Calculated properties

r2SCAN+D3(BJ)-ATM run on TaSnS4 (space group P2/m), sheet, 2 layers finished: work function φ = 5.62 eV
PBE+D3(BJ) run on ZrTiSe2Te2 (space group Pm), sheet, 1 layer finished: heat of formation = -0.87 eV per atom
GGA-PBEsol run on Ni4TiSiO8 (space group F-43m), Ga substituting for Ni, 1 in 8 finished: lattice constant a = 8.170 Å, average nearest-neighbor distance at the 6-coordinate dopant site = 1.997 Å, change in average atomic volume = 0.824 %
r2SCAN+D3(BJ) run on 1T-vanadium disulfide, free-standing 2D crystal, 4 ML finished: nearest-neighbor distance averaged over all atoms = 2.335 Å, vertical distance between the top and bottom atoms = 20.27 Å, mean layer spacing = 5.790 Å
DFT-LDA run on ordered AlP0.8As0.2 (space group R3m, #160), (11-20)-oriented surface, thickness t = 7.9 Å (remark: doubtful: it includes the strain energy of another functional's geometry) finished: surface formation energy = 1.05 J m⁻²
MACE-MPA-0 (machine-learned potential) run on Au3Mg2 (space group P-3m1, #164), neutral magnesium vacancy defect (v_Mg), Mg-rich environment, 30 atoms per supercell finished: formation energy = 1.72 eV
DFT-LDA run on antimony sulfoiodide (space group Pnma, #62), tellurium substitutional on iodine (Te_I), on 1 of 8 sublattice sites (remark: doubtful: the moment doesn't fit the electron count, so bands are partly filled on this k-mesh) finished: total magnetization of the cell = 0.866 μB, largest local magnetic moment (spin contribution) = 0.215 μB
GGA-PBE run on CoPtSi2 (space group P2_1, #4), (001)-oriented surface, thickness t = 4.7 Å finished: N(E) within ~0.2 eV of EF = 0.543 states/eV per atom